formula  space group  system  theory  result
triclinic TaW₂CrN₄  #1  neutral tungsten vacancy defect (v_{W}) (site 1 of 2), 32-atom cell  PBEsol+DMFT  largest lasting magnetic moment of any d shell in the paramagnetic regime 1.949 Bohr magnetons; largest instantaneous d-shell magnetic moment 2.612 Bohr magnetons
monoclinic Cd₂HgZn₂S₅  #8  -  PET-OMat-S (machine-learned potential)  average volume per atom 23.7 Å^3/atom